compound	space group	case	theory	result
SnZnSe2	R3m	sheet, 1 layer	LDA	computed band gap E_g 1.3 eV
orthorhombic MgGeP₂ (magnesium germanium phosphide)	Pna2₁	(010) slab, film thickness 4.1 Å	r²SCAN	ionization energy 6.0 eV
2H-NbS2	P63/mmc	sheet, 4 layers	LDA	E_vac − E_F 6.4 eV
trigonal ordered WSe₁.₂₅Te₀.₇₅	P3m1	selenium-site iodine (site 3 of 5), with 20% iodine	PBE+D3(BJ)	lattice parameter a 3.374 Å; cell length c 26.99 Å; avg. dopant–NN distance (3 neighbors) 2.839 Å; change in average atomic volume 3.501 %
Ga6Al2AsP5Sb2	Pm	-	PET-OMAD-S (machine-learned potential)	bulk modulus B_0 68 GPa
rhombohedral ordered HgSe₀.₅Te₀.₅	R3m	(11-20) slab, film thickness 9.0 Å	PBE+D3	ionization energy 5.0 eV
B20 manganese monosilicide	P2₁3	(001) slab, film thickness 4.5 Å	PBEsol	surface energy σ 2.4 J/m^2
MoCo	P4/mmm	(101) surface, 4.3 Å film	PBEsol	E_vac − E_F 4.9 eV
cubic diamond (carbon)	-	(110) slab, slab thickness 5.0 Å, H-passivated	PBE	ionization energy 3.5 eV
Janus SnSSe	P3m1	sheet, 3 layers	r2SCAN+D3(BJ)	cleaving energy 0.3 J/m^2
Al3AsSb2	P3m1	Se substituting for Sb (site 3 of 4), 1 in 12	PBEsol	substitution energy -0.3 eV
triclinic ordered Ga₀.₅Al₀.₅As	P1	-	LDA	lattice parameter a 3.964 Å; unit cell dimension b 6.520 Å; cell length c 10.47 Å
rhombohedral CdGeN₂ (cadmium germanium nitride)	R3m	(11-20) slab, film thickness 5.0 Å	PBE	computed band gap E_g 0.4 eV
MgCO3	Pnma	(110) surface, 4.7 Å film	PBE	surface energy σ 0.5 J/m^2
CdH2O2	P-3m1	neutral Cd vacancy, 30-atom cell, from the pure elements	r2SCAN+rVV10	formation enthalpy 6.3 eV
orthorhombic Ag₂Au₃	Immm	(001) slab, film thickness 7.2 Å	PBE	E_vac − E_F 4.1 eV